Computed values

Mg2PdAg in Fm-3m, cubic by r2SCAN -> density 6.50 g/cm³, energy above competing phases 7 meV/atom, cohesive energy 3.06 eV/atom, states at Fermi level 0.32 per eV per atom